Computed values

Calculations on the exit-channel complex of the gas-phase NbBr5 + Si2Cl6 → Nb(SiCl3)Br4 + SiBrCl3 silylation (multiplicity = 1) with ωB97X-D3(BJ) yield a Nb-Br bond length (bond that breaks during the reaction) of 4.02 Å, a bond order (Mayer) of the Nb–Br bond broken on going from reactants to products of 0.05, a length of the Si-Si bond cleaved in the reaction of 4.88 Å, a MBO(Si–Si), bond broken by the reaction of 0.00, a Nb–Si distance (bond formed in the reaction) of 2.56 Å and a MBO(Nb–Si) for the bond formed during the reaction of 0.91.